Computed values

Crystal & Space group & Case & Method & Remark & Result \\
\hline
La$_5$PSe$_4$(001) & No. 139 & 15.0 Å thick & DFT-r2SCAN & - & mean distance to the nearest neighbour 2.974 Å; distance between the film's outermost nuclei 12.43 Å; shortest distance between two atoms 2.920 Å \\
MnTiF$_6$ & No. 225 & O atom occupying a F lattice site, site fraction 1/24 & DFT (LDA) & doubtful: it includes the strain energy of another functional's geometry & substitution energy 1.1 eV \\
WFePt$_2$(100) & No. 139 & 7.5 Å thick & DFT-PBEsol & - & work function 5.1 eV \\
ordered Ba$_{0.75}$Ca$_{0.25}$(11$\bar{2}$0) & No. 187 & 6.3 Å thick & DFT-HSE06 & doubtful: a label or description may not fit the structure that was computed & work function 2.4 eV \\
Y$_2$Pt$_8$P & No. 8 & - & DFT-r2SCAN & - & lattice constant a 5.371 Å; lattice constant b 17.19 Å; lattice constant c 4.259 Å \\
Li$_2$PbS$_2$Se & No. 36 & - & PET-OMAD-S (machine-learned potential) & - & bulk modulus 29 GPa \\
Hf$_2$TiS$_2$Se$_4$ & No. 164 & - & r2SCAN+D3(BJ) & doubtful: the average over energy may be far from the value at the Fermi level itself, and can even change the other way & density of states within about 0.4 eV of the Fermi level 0.212 states/eV per atom \\
Hf2V2C3 & C2/m & - & DFT-PBEsol & - & energy of formation -0.8 eV/atom \\
ordered NbPd$_2$In$_{0.5}$Ga$_{0.5}$ & No. 47 & - & DFT-r2SCAN & - & density of states within about 0.4 eV of the Fermi level 0.617 states/eV per atom \\
Hf$_4$BiAsP$_2$(11$\bar{2}$0) & No. 187 & 5.6 Å thick & HISS & doubtful: it includes the strain energy of another functional's geometry & surface energy 1.6 J/m2 \\
PdPt$_{11}$Te$_6$ & No. 8 & middle impurity pair & DFT-HSE06 & doubtful: it includes the strain energy of another functional's geometry & interaction energy of the pair (negative for attraction) 0.261 eV \\
Ag$_5$In & No. 189 & Pb atom occupying an In lattice site, site fraction 1/6 & DFT-r2SCAN & - & substitution energy 0.7 eV \\
CsO & No. 64 & P atom occupying an O lattice site, site fraction 1/16 & DFT (LDA) & - & net spin moment of the cell 1 μB; largest spin moment on one atom 0.690 μB \\
YSc$_4$ & No. 87 & - & DFT-PBEsol & - & lowest optical phonon at the zone centre (negative if imaginary) 111.7 cm⁻¹ \\
ZrTiTaGe$_2$ & No. 65 & - & DFT-PBEsol & - & volume 17 Å³/atom \\
GeSeTe & No. 12 & two-dimensional crystal, 1-layer & r2SCAN+D3(BJ)+SOC & - & cleavage energy 0.4 J/m2 \\